- Cr9Sc2Y (R-3m, rhombohedral): DFT-PBE largest atomic spin magnetic moment 0.000 Bohr magnetons
- Al4Ga2Cr6Zr (Immm, orthorhombic): DFT-PBE largest atomic spin magnetic moment 0.060 Bohr magnetons